At the rev-vdW-DF2 level, the band of the symmetric Si-Cl stretch of Cl bonded to Si (mixed with the Ge-Si stretch of Si bonded to three Cl and Ge; one mode per cell) at the reacting site after the step SiHCl3(g) → SiCl3* + H* (at the two atoms of one dimer (bare Ge and bare Ge)) on clean Si(001)-2×1 (2.4 nm² cell) (remark: the product may have lower forms) shows a harmonic frequency ω of 492 1/cm.
At the r2SCAN+rVV10 level, the reaction OH* + EtOH → OEt* + H2O (surface group's replacement) on hydroxylated monoclinic HfO2 (-111) with terminal and bridging OH densities of 2.3 and 2.3 nm⁻² respectively (1.31 nm² surface cell) (remark: the saddle covers only part of the step) shows a saddle-point distance R(H···O) of the bond formed in the reaction of 0.97 angstrom, a saddle-point distance R(Hf···O) of the bond formed in the reaction of 2.88 angstrom, a TS bond length of the scissile O-H bond of 2.11 angstrom and a TS bond length of the scissile Hf-O bond of 2.22 angstrom.
According to DFT (r2SCAN), an O atom (bonded to 4 Zn; 3.21 Å from the defect) at interstitial H (charge +1; as a hydroxyl; nearest metals Zn at 2.4 Å, Zn at 2.5 Å, Zn at 2.5 Å, Zn at 2.6 Å and Zn at 2.6 Å) in amorphous indium-zinc oxide (1:5 In:Zn) (remark: not checked against measurements; a learned potential made the glass; includes a lasting rearrangement of the glass; without the cell's charged background, about 0.2 eV higher per unit of positive charge; with the core hole its sign may differ) has an initial-state O 1s core-level shift (CLS) from the mean O binding energy in the defect-free film of 0.41 eV and a defect-induced initial-state shift in the O 1s binding energy of the same atom of 0.21 eV.
According to DFT (PBEsol), tetragonal (P42/nmc) Hf0.5Zr0.5O2:Sc,F with Sc at a cation-site fraction of 3.12% and F at an anion-site fraction of 1.56% (0 GPa, Zr16Hf15ScO63F quasirandom supercell, single configuration) (remark: not checked against measurements) has a shortest lattice parameter of the pseudocubic cell of 5.058 angstrom, a second-longest pseudocubic lattice parameter of 5.058 angstrom and a longest edge of the pseudocubic cell of 5.173 angstrom.
According to r2SCAN with a full core hole, an O atom (neighbours Ga at 2.00 Å (which has 6 O), In at 2.09 Å (6 O), In at 2.14 Å (6 O), In at 2.24 Å (6 O)) in amorphous indium-gallium oxide (2:1 In:Ga) (melt-quench model no. 3, without defects, 1 eV smearing, energy calibration from the experimental ZnO peak position) (remark: not checked against measurements; a learned potential made the glass) has a X-ray absorption cross-section σ at O K-edge peak 1 of 2 of 0.92 Mb and a cross section at the 2nd of 2 maxima in the O K-edge NEXAFS of 0.87 Mb.
According to DD-PBE0 on HSE06 geometries, a Ti atom occupying a Hf lattice site adjacent to an Al atom occupying a Zr lattice site (Ti_{Hf}–Al_{Zr}) in ordered Hf0.5Zr0.5O2 (space group Pc) (polar orthorhombic phase, Hf and Zr in alternate (001) planes, charge 0, spin 1/2, about C1 symmetry, nucleus: Ti with 7 O at 1.89 to 2.60 Å, part of the defect, 3.21 Å from the atom with the most spin) (remark: transition-metal guests' couplings missed their lab check; a lower, rearranged state exists) has a ⁴⁷Ti isotropic hyperfine coupling constant of 0.25 MHz and a ⁴⁷Ti anisotropic hyperfine coupling b (A∥ = a + 2b) of -0.15 MHz.
According to PBEsol on rescaled r2SCAN geometries, the bound C–vacancy pair, with the vacancy on the B site, in B2Hf (space group P6/mmm) (C adjacent to 3 B) (remark: not checked against measurements) has a binding energy of interstitial carbon to the vacancy excluding ZPE (positive for attraction) of 6.42 eV and a zero-point-corrected vacancy binding energy E_bind of interstitial C (ZPE from r2SCAN, positive when binding is favorable) of 6.47 eV.
According to CCSD(T)//ωB97X-D3(BJ), the gas-phase protolysis GeCl2(OCH3)2 + CH3OH → GeCl(OCH3)3 + HCl (remark: the same calculation in ωB97M-V missed its lab check on activation energies; its basis overbinds saddles with such heavy atoms, so the barrier is probably too low) has an enthalpy of the singlet transition state relative to the separated reactants at 298 K of 53.7 kJ mol⁻¹.
At the rev-vdW-DF2 on r2SCAN+rVV10 geometries level, one H atom on suspended graphene containing a double vacancy with its 4 rim C atoms replaced by O (remark: barely checked against measurements) shows an E(host) + E(free atom) − E(host + atom) at the lowest-energy site of 2.27 eV, a deepest-site energy with respect to half a H2 molecule of 0.15 eV and an energy of the most stable site referenced to the pristine-sheet adatom of -1.32 eV.
At the r2SCAN+rVV10 level, an antiparallel bilayer of CdCl2 on GaSe with its upper layer shifted 5/6 of the cell's long diagonal from AbbA AcB stacking (letters from the bottom, anions uppercase, strained to a common lattice, AbbA BaC reached at 1/3) (remark: not checked against measurements) shows an E_rel (reference stacking: AbbA BaC) of 39.67 meV per unit cell, a distance from the top atomic plane of the lower layer to the bottom atomic plane of the upper layer of 3.544 angstrom and a ΔV (top vacuum − bottom vacuum) of 29.2 mV.
According to PBEsol on HSE06 geometries, F on O's site next to a vacancy of O in θ-Al2O3 (space group C2/m) (charge 0, spin 1/2, on the O site with 3 Al at a mean 1.83 Å and the O site with 3 Al at a mean 1.79 Å, about C1 symmetry, nucleus: Al with 2 O at 1.82 to 1.85 Å and 1 Al at 2.46 Å, with the most spin) (remark: the isotropic part lacks core polarization) has an isotropic ²⁷Al HFCC of 29.5 MHz and a ²⁷Al anisotropic hyperfine constant b (A∥ = a + 2b) of 31.9 MHz.
At the RPBE on r2SCAN geometries level, Ga on Al's site in RhAl (space group Pm-3m) (rich limits set by the pure elements or spontaneous vacancies, ignoring other compounds) (remark: not checked against measurements) shows a Ga impurity formation energy in the Rh-rich limit, referenced to bulk Ga of -1.04 eV and a Ga impurity formation energy in the Al-rich limit, referenced to bulk Ga of 0.54 eV.
At the r2SCAN with half a core hole level, an O atom (of a hydroxyl; neighbours Ga at 1.82 Å (which has 4 O), Ga at 1.97 Å (6 O); H at 0.979 Å; 0.98 Å from the defect) at interstitial H (charge +1; as a hydroxyl; nearest metals Ga at 2.3 Å, Ga at 2.4 Å, Ga at 2.5 Å, Ga at 2.5 Å and Ga at 3.1 Å) in amorphous gallium-zinc oxide (5:1 Ga:Zn) (broadened by 1 eV, energy scale aligned to the experimental peak of ZnO) (remark: not checked against measurements; a learned potential made the glass) shows a X-ray absorption cross-section σ at O K-edge peak 1 of 3 of 1.41 Mb, a cross section at the 2nd of 3 maxima in the O K-edge NEXAFS of 0.90 Mb and a photoabsorption cross-section σ at the 3rd of 3 O K-edge peaks of 0.63 Mb.
According to r2SCAN ΔSCF on r2SCAN+rVV10 geometries, a C atom (in C6H18N3Zr; bonded to 2 H, N and C; one of 2 alike) of the adsorbed product of the step O-Zr(NEtMe)3* + NH3 → O-Zr(NH2)(NEtMe)2* + HNEtMe (earlier: Zr(NEtMe)4 binds at O-H and loses NEtMe as HNEtMe) on α-cristobalite SiO2(101) with 4.9 Q³ silanols/nm² (surface coverage 0.61 nm⁻²) (remark: its lab check passed, but had no case like this; the product may have lower forms) has a C 1s binding energy (referenced to the vacuum level of the adsorbate-free surface, calibrated to one measured line) of 290.69 eV.
According to RPBE ΔSCF on r2SCAN+rVV10 geometries, a Cl atom (in ClSn; bonded to Sn, and to Ta of the surface) of reacted SnCl4 (split into Cl2Sn (on Ta) and 2 × Cl (on Ta)) on adsorbate-free cubic-phase TaN(100) with structural distortion (surface coverage 0.65 nm⁻²) (remark: not checked against measurements; the thin slab distorts; the surface is metastable, as it has a lower form; the slab is probably too thin, so it may be 0.4 eV off; other products may be lower) has a ΔBE(Cl 2p3/2) vs. Cl bonded to Sn in SnCl4(g) (adsorbate-free surface work function Φ added) of -4.12 eV.
According to rev-vdW-DF2, a 5-atom Mo cluster on bare hexagonal La2O3(0001) (most stable configuration found, no reaction with the surface) (remark: the same calculation in r2SCAN+rVV10 missed its lab check; the program warned about an electronic state) has a detachment energy of one atom to an isolated adatom of 3.62 eV.